At the scalar-relativistic r2SCAN level, the Sr–Cd pair (neutral atoms, isolated) (lowest-lying state found, rV(r)/(Z_1Z_2) in atomic units) (remark: not checked against measurements) shows a screening function of the repulsive pair potential at 0.3 Å of 0.123, a screening function of the repulsive pair potential at 0.35 Å of 0.0984, a screening function of the repulsive pair potential at 0.4 Å of 0.0791, a screening function of the repulsive pair potential at 0.45 Å of 0.0627, a screening function of the repulsive pair potential at 0.5 Å of 0.0507 and a screening function of the repulsive pair potential at 0.6 Å of 0.0348.
At the scalar-relativistic r2SCAN level, the Hg–Tl pair (neutral atoms, isolated) (lowest-lying state found, rV(r)/(Z_1Z_2) in atomic units) (remark: not checked against measurements; lacks spin-orbit coupling, which matters here) shows a screening function of the repulsive pair potential at 2 Å of 0.000122, a screening function of the repulsive pair potential at 2.2 Å of 4.99e-05, a screening function of the repulsive pair potential at 2.4 Å of 1.53e-05, a screening function of the repulsive pair potential at 2.6 Å of -6.22e-07 and a screening function of the repulsive pair potential at 2.8 Å of -7.21e-06.
According to scalar-relativistic r2SCAN, the N–Ne pair (neutral atoms, isolated) (lowest-lying state found, rV(r)/(Z_1Z_2) in atomic units) (remark: not checked against measurements) has a screening function of the repulsive pair potential at 0.3 Å of 0.229, a screening function of the repulsive pair potential at 0.35 Å of 0.187, a screening function of the repulsive pair potential at 0.4 Å of 0.152, a screening function of the repulsive pair potential at 0.45 Å of 0.122, a screening function of the repulsive pair potential at 0.5 Å of 0.0983 and a screening function of the repulsive pair potential at 0.6 Å of 0.0639.
According to scalar-relativistic r2SCAN, the Ga–Rb pair (neutral atoms, isolated) (lowest-lying state found, rV(r)/(Z_1Z_2) in atomic units) (remark: not checked against measurements) has a screening function of the repulsive pair potential at 1.2 Å of 0.00441, a screening function of the repulsive pair potential at 1.3 Å of 0.00326, a screening function of the repulsive pair potential at 1.4 Å of 0.00242, a screening function of the repulsive pair potential at 1.5 Å of 0.00180, a screening function of the repulsive pair potential at 1.6 Å of 0.00134 and a screening function of the repulsive pair potential at 1.8 Å of 0.000754.
According to scalar-relativistic r2SCAN, the Kr–Cd pair (neutral atoms, isolated) (lowest-lying state found, rV(r)/(Z_1Z_2) in atomic units) (remark: not checked against measurements) has a screening function of the repulsive pair potential at 3.5 Å of 5.65e-06.
According to scalar-relativistic r2SCAN, the Ni–Pt pair (neutral atoms, isolated) (lowest-lying state found, rV(r)/(Z_1Z_2) in atomic units) (remark: not checked against measurements; lacks spin-orbit coupling, which matters here) has a screening function of the repulsive pair potential at 1.6 Å of 0.000262, a screening function of the repulsive pair potential at 1.8 Å of -4.78e-05 and a screening function of the repulsive pair potential at 2 Å of -0.000182.
At the scalar-relativistic r2SCAN level, an isolated pair of neutral He and Y atoms (lowest electronic state found, the interaction energy over the bare nuclei's repulsion) (remark: not checked against measurements) shows a screening function of the repulsive pair potential at 0.7 Å of 0.0482, a screening function of the repulsive pair potential at 0.8 Å of 0.0360, a screening function of the repulsive pair potential at 0.9 Å of 0.0273, a screening function of the repulsive pair potential at 1 Å of 0.0207, a screening function of the repulsive pair potential at 1.1 Å of 0.0156 and a screening function of the repulsive pair potential at 1.2 Å of 0.0116.
According to scalar-relativistic r2SCAN, an isolated pair of neutral B and I atoms (lowest electronic state found, the interaction energy over the bare nuclei's repulsion) (remark: not checked against measurements) has a screening function of the repulsive pair potential at 1.8 Å of -0.00122 and a screening function of the repulsive pair potential at 2 Å of -0.00190.
According to scalar-relativistic r2SCAN, the I–Os pair (neutral atoms, isolated) (lowest-lying state found, rV(r)/(Z_1Z_2) in atomic units) (remark: not checked against measurements; lacks spin-orbit coupling, which matters here) has a screening function of the repulsive pair potential at 1.2 Å of 0.00279, a screening function of the repulsive pair potential at 1.3 Å of 0.00196, a screening function of the repulsive pair potential at 1.4 Å of 0.00136, a screening function of the repulsive pair potential at 1.5 Å of 0.000928, a screening function of the repulsive pair potential at 1.6 Å of 0.000613 and a screening function of the repulsive pair potential at 1.8 Å of 0.000214.
According to scalar-relativistic r2SCAN, the Mo–Pd pair (neutral atoms, isolated) (lowest-lying state found, rV(r)/(Z_1Z_2) in atomic units) (remark: not checked against measurements) has a screening function of the repulsive pair potential at 1.3 Å of 0.00211, a screening function of the repulsive pair potential at 1.4 Å of 0.00139, a screening function of the repulsive pair potential at 1.5 Å of 0.000904, a screening function of the repulsive pair potential at 1.6 Å of 0.000575, a screening function of the repulsive pair potential at 1.8 Å of 0.000162 and a screening function of the repulsive pair potential at 2 Å of -3.46e-05.
At the scalar-relativistic r2SCAN level, an isolated pair of neutral Zr and Au atoms (lowest electronic state found, the interaction energy over the bare nuclei's repulsion) (remark: not checked against measurements; r2SCAN's free Zr atom has a configuration that isn't the lowest in CCSD(T)) shows a screening function of the repulsive pair potential at 1.8 Å of 0.000183, a screening function of the repulsive pair potential at 2 Å of -6.85e-06 and a screening function of the repulsive pair potential at 2.2 Å of -0.000108.
At the scalar-relativistic r2SCAN level, the Si–P pair (neutral atoms, isolated) (lowest-lying state found, rV(r)/(Z_1Z_2) in atomic units) (remark: not checked against measurements) shows a screening function of the repulsive pair potential at 0.125 Å of 0.441, a screening function of the repulsive pair potential at 0.15 Å of 0.388, a screening function of the repulsive pair potential at 0.2 Å of 0.302, a screening function of the repulsive pair potential at 0.25 Å of 0.237, a screening function of the repulsive pair potential at 0.3 Å of 0.191 and a screening function of the repulsive pair potential at 0.35 Å of 0.159.
At the scalar-relativistic r2SCAN level, an isolated pair of neutral O and I atoms (lowest electronic state found, the interaction energy over the bare nuclei's repulsion) (remark: not checked against measurements) shows a screening function of the repulsive pair potential at 0.2 Å of 0.256, a screening function of the repulsive pair potential at 0.25 Å of 0.197, a screening function of the repulsive pair potential at 0.3 Å of 0.156, a screening function of the repulsive pair potential at 0.35 Å of 0.127, a screening function of the repulsive pair potential at 0.4 Å of 0.104 and a screening function of the repulsive pair potential at 0.45 Å of 0.0856.
At the scalar-relativistic r2SCAN level, the Ti–Ag pair (neutral atoms, isolated) (lowest-lying state found, rV(r)/(Z_1Z_2) in atomic units) (remark: not checked against measurements; r2SCAN's free Ti atom has a configuration that isn't the lowest in CCSD(T)) shows a screening function of the repulsive pair potential at 0.9 Å of 0.0120, a screening function of the repulsive pair potential at 1 Å of 0.00837, a screening function of the repulsive pair potential at 1.1 Å of 0.00590, a screening function of the repulsive pair potential at 1.2 Å of 0.00415, a screening function of the repulsive pair potential at 1.3 Å of 0.00289 and a screening function of the repulsive pair potential at 1.4 Å of 0.00200.
At the scalar-relativistic r2SCAN level, an isolated pair of neutral Be and Cd atoms (lowest electronic state found, the interaction energy over the bare nuclei's repulsion) (remark: not checked against measurements) shows a screening function of the repulsive pair potential at 0.9 Å of 0.0195, a screening function of the repulsive pair potential at 1 Å of 0.0140, a screening function of the repulsive pair potential at 1.1 Å of 0.0103, a screening function of the repulsive pair potential at 1.2 Å of 0.00767, a screening function of the repulsive pair potential at 1.3 Å of 0.00579 and a screening function of the repulsive pair potential at 1.4 Å of 0.00438.
According to scalar-relativistic r2SCAN, the As–Mo pair (neutral atoms, isolated) (lowest-lying state found, rV(r)/(Z_1Z_2) in atomic units) (remark: not checked against measurements) has a screening function of the repulsive pair potential at 0.7 Å of 0.0226, a screening function of the repulsive pair potential at 0.8 Å of 0.0157, a screening function of the repulsive pair potential at 0.9 Å of 0.0112, a screening function of the repulsive pair potential at 1 Å of 0.00805, a screening function of the repulsive pair potential at 1.1 Å of 0.00574 and a screening function of the repulsive pair potential at 1.2 Å of 0.00409.